Calculated properties

| Crystal | Symmetry | Case | Method | Remark | Result |
|---|---|---|---|---|---|
| missing O atom near the interface of a GeO₂ film on Ge(001) | - | 4.9 Å from interface 2 in a-GeO₂, coordinated by 2 Ge | r2SCAN | one site in one model; one charge is only metastable; the same calculation in HSE06 missed its lab check | defect level (0/-1) above E_V of germanium 0.88 eV; defect level (0/-2) above E_V of germanium 0.48 eV |
| unsupported (010) nanosheet comprising 6 cationic layers of m-ZrO₂ (P21/c) | - | H₂O uptake: 3 per 27 Å² per face | LDA on r²SCAN+rVV10 geometries | the same calculation in r2SCAN+rVV10 missed its lab check | surface energy per unit area (mean of both faces, relative to the crystal and free H2O at 0 K) -1.06 J/m^2; adsorption energy per H₂O relative to the bare film (negative if favorable) -1.474 eV |
| gaseous iBu | - | name: isobutyl radical | ωB97M-V//ωB97X-D3(BJ) | - | adiabatic EA 0.07 eV |
| amorphous multicomponent oxide with In, Ga and Zn cations in a mole ratio of 2:1:1 | - | Zn atom (bonded to 4 O; 3.72 Å from the defect) at an O vacancy (charge 0; the missing O was bonded to 1 In, 1 Ga and 2 Zn; nearest metals In at 1.5 Å, Ga at 1.8 Å, Zn at 1.8 Å, Zn at 2.8 Å and Ga at 3.7 Å) | LAK on r²SCAN geometries | such values missed their lab check; a learned potential made the glass | ⁶⁷Zn C_Q 31.1 MHz |
| an isolated pair of neutral Ne and Sb atoms | - | lowest electronic state found, relative to the separate atoms | scalar-relativistic CCSD(T) | not checked against measurements | interaction energy ΔE_int at 3 Å 0.123 eV; interaction energy ΔE_int at 3.25 Å 0.051 eV |
| amorphous multicomponent oxide with In, Ga and Zn cations in a mole ratio of 4:2:3 | - | O atom (bonded to 1 In, 1 Ga and 1 Zn; 3.20 Å from the defect) at interstitial H (charge +1; as a hydroxyl; nearest metals Zn at 2.4 Å, Zn at 2.5 Å, Zn at 2.6 Å, In at 2.8 Å and In at 3.6 Å) | LAK on r²SCAN geometries | such values missed their lab check; a learned potential made the glass; includes a lasting rearrangement of the glass | NQCC C_Q for ¹⁷O 3.29 MHz |
| tetragonal rutile SnO₂ | - | Sb-for-Sn substitution, charge +1, atom: Sn with 6 O at 2.05 to 2.11 Å, 3.2 Å from the defect | HSE06 ΔSCF on r²SCAN geometries | such values missed their lab check, which had only other elements | Sn 3d BE shift vs. pristine crystal 0.50 eV |
| reaction GeH₂(NH₂)₂(g) + e⁻ → GeH(NH₂)₂⁺(g) + H⁻(g) + e⁻ | - | - | r²SCAN-D4//ωB97X-D3(BJ) | not checked against measurements | 0 K thermochemical threshold energy 8.97 eV |
| gas-phase reaction Al(EtCp)I2 → AlHI2 + cyclo[C(CHCH3)CHCHCHCH] | - | - | optB88-vdW//PBE0-D3(BJ) | the same calculation in ωB97M-V missed its lab check on main-group barriers; the saddle lies below the separated products; a bond opens before this saddle, over an unknown barrier | single-step activation enthalpy at 298 K 141.4 kJ mol⁻¹ |
| W | Im-3m | free-standing 0.48 nm thick (100) film, 3 atomic layers | PBEsol + non-self-consistent spin-orbit coupling on rescaled r²SCAN geometries | functionals differ widely on its moments; run without spin, though it may be magnetic | Fermi-level DOS per atom 1.90 states/(eV atom) |
| *CH₂CHCHCH₂O → *CH₂CHCHCHO + *H over Ir(211) | - | - | harmonic transition-state theory on r²SCAN+rVV10//rev-vdW-DF2 | the same calculation in rev-vdW-DF2 missed its lab check on barriers | log10 of the forward rate constant in s⁻¹ at 200 °C 6.9; log10 of the forward rate constant in s⁻¹ at 300 °C 7.9; log10 of the forward rate constant in s⁻¹ at 400 °C 8.6; log10 k_b (s⁻¹ per site, unit coverages) at 300 °C -0.9 |
| diamond cubic Si | - | Zn on a lattice site, spin state with total moment 2 μB for defect charge 0 and 1 μB for defect charge -1 | HISS | the spin is unsure; from an extrapolated curve; such barriers missed their lab check, and real ones can be far lower | classical thermal barrier for electron capture from the 1D configuration-coordinate model, starting charge state 0 0.62 eV; classical activation energy for hole capture at charge -1, from the CC diagram 0.19 eV |
| a-InGaZnO₄ model prepared by cooling at 270 K/ps | - | O atom (bonded to 2 Ga and 1 Zn; 3.47 Å from the defect) at an O vacancy (charge 0; the missing O was bonded to 2 In, 1 Ga and 1 Zn; nearest metals Ga at 1.6 Å, In at 1.9 Å, Zn at 2.0 Å, In at 2.3 Å and In at 3.6 Å) | LAK on r²SCAN geometries | such values missed their lab check; a learned potential made the glass | NQCC C_Q for ¹⁷O 4.98 MHz |
| hydroxylated (-111) surface of monoclinic HfO₂, with 2.3 terminal OH, 2.3 bridging OH and 2.3 H₂O per nm² | - | etch step *Hf + *OH + HF(g) → *Hf-F + H2O(g) (HF turning OH into H2O), 1.31 nm² surface cell | r²SCAN+rVV10 | - | d(Hf–F) of the new bond in the product 2.01 angstrom |
| (0001) Al₀.₂₅Ga₀.₇₅N capped with Al₂O₃ | - | Al atom (bonded to 4 O at 1.74 to 1.86 Å; 2.3 Å from the defect's centre; 4.1 Å into the amorphous Al2O3 from the interface at the N face (000-1) of Al0.25Ga0.75N) at an O vacancy (charge 0; 3.2 Å into the amorphous Al2O3 from the interface at the N face (000-1) of Al0.25Ga0.75N) in a stack | HSE06 ΔSCF | atoms' shifts narrowly missed their lab check; one small model of the interface; the glass has partly ordered; the frozen core made Al's shifts 12% off in test molecules | Al 2p core-level shift relative to the same atom in the defect-free structure -0.46 eV |
| clean Ru(0001) surface | - | reaction HfCp(NMe2)3 → C11H22HfN3* + H* (by C-H scission; HfCp(NMe2)3 = (cyclopentadienyl)tris(dimethylamido)hafnium) at a full inhibitor layer of 3-hexyne (bound by hexyne → C6H9* + ½ H2; 3.2 per nm²), less one molecule per cell,, supercell area 1.57 nm², p_gas = 10 Pa | transition-state theory on rev-vdW-DF2//r²SCAN+rVV10 | not checked against measurements; assumes that the H is carried off; with estimated vibrations | log10 of net reaction events per site per second at 150 °C, disregarding competing reactions -11.3; log10 of net reaction events per site per second at 250 °C, disregarding competing reactions -10.5; log10 of net reaction events per site per second at 350 °C, disregarding competing reactions -9.9 |